[r²SCAN] Sc2Cu3Al5 (Cmc21), (100) surface: WF = 4.39 eV
[r²SCAN+rVV10] beryllium diphosphide (I4_1/amd, No. 141): magnetic moment = 0.00 μB per atom
[r²SCAN+rVV10] orthorhombic silicon diarsenide (Pbam, No. 55): total (electronic + ionic) dielectric constant = 10.8
[r²SCAN+rVV10] KAg3S2(221) slab (Fd-3m, No. 227) (remark: perhaps lowered by a distortion): surface energy γ = 0.52 J/m^2
[HSE06] magnesium orthotellurate (R-3, No. 148): calculated minimum direct band gap = 5.34 eV, calculated band gap including spin-orbit coupling = 5.11 eV
[r²SCAN] MgZn2S3 (Cmc2_1, No. 36): high-frequency dielectric constant = 4.77, lowest optical phonon frequency at Γ = 75 cm⁻¹, highest optical phonon frequency for q → 0 including the nonanalytic term = 395 cm⁻¹, average polar-mode frequency ⟨ω⟩ = 289 cm⁻¹
[Boltzmann equation in r²SCAN] Rb3Au3Sb2 (R-3m, No. 166): mean relative phonon linewidth at room temperature (r2SCAN) = 31.3 %
[r²SCAN] ScZr3O (Pm-3m): calculated density = 5.92 g/cc, E_hull (compound itself excluded from the hull) = 141 meV per atom, density of states at the Fermi level = 1.02 per eV per atom
[the Boltzmann equation for a metal (on r²SCAN's electron-phonon coupling, with PBEsol's spin-orbit correction)] Th2AsTe (R-3m, No. 166), spin-orbit: if heavy: ρph(300 K) = 35.82 uOhm cm, minimum over directions of the phonon-limited resistivity ρ at room temperature (r2SCAN, with SOC correction if any) = 30.26 uOhm cm, ρ_max/ρ_min over directions (r2SCAN, SOC-corrected where applicable) = 1.87, r2SCAN electron mean free path at room temperature, including any spin-orbit correction = 4.5 nm, Drude momentum relaxation time of electrons at room temperature in r2SCAN, with any spin-orbit coupling correction included = 8.0 fs, ρ(300 K) for 8 nm × 8 nm wire (r2SCAN, SOC-corrected where applicable) = 43.9 uOhm cm
[r²SCAN+rVV10] Cs2ScInF6 (Fm-3m): volume per atom = 19.7 Å³ per atom
[r²SCAN+rVV10] VSiO3 (C2/c, No. 15): maximum local magnetic moment = 2.19 μ_B, volume magnetization μ0M = 0.00 T, energy by which FM order is favored over the best competing order = -203 meV per magnetic atom
[r²SCAN] FeCo4 (I4/m), (310) surface: surface energy γ = 2.51 J/m^2
[the Boltzmann equation for a metal (on r²SCAN's electron-phonon coupling, with PBEsol's spin-orbit correction)] Mg2Au (I4/mcm, No. 140): r2SCAN electron mean free path at room temperature, including any spin-orbit correction = 18.3 nm, phonon-limited electrical resistivity at room temperature (r2SCAN, including any spin-orbit correction) = 7.43 uOhm cm, ρ(300 K) for 8 nm × 8 nm wire (r2SCAN, SOC-corrected where applicable) = 23.0 uOhm cm, Drude transport lifetime τtr at room temperature = 15.2 fs, ρ_max/ρ_min over directions (r2SCAN, SOC-corrected where applicable) = 1.33, minimum over directions of the phonon-limited resistivity ρ at room temperature (r2SCAN, with SOC correction if any) = 6.82 uOhm cm
[Boltzmann equation in PET-MAD, on a structure that the potential relaxed and DFT didn't] Ca2OsH6 (Fm-3m, No. 225), temperature: 300: off-diagonal share of the lattice thermal conductivity at room temperature in an MLIP-based BTE calculation = 1.42 %, MLIP-BTE ratio of four-phonon to total scattering for heat-conducting modes at room temperature = 9.8 %, phonon mean free path at which the normalized cumulative κL reaches 0.5 (BTE with an MLFF, T = 300 K) = 27.6 nm, BTE-calculated a-axis lattice thermal conductivity κL at room temperature using a machine learning potential (MLP) = 13.94 W/(m·K), lattice thermal conductivity κb at room temperature from BTE calculations with an ML potential = 13.94 W/(m·K), κph ∥ c (300 K, BTE, ML potential) = 13.94 W/(m·K)
[Slack's formula on r²SCAN's elastic constants] Y2ZrO5 (P2_1/c, No. 14): phonon thermal conductivity at room temperature (Slack model) = 5.3 W/(m·K)
[r²SCAN+rVV10] CsKSe3 (Cmc2_1, No. 36): bulk modulus K = 18 GPa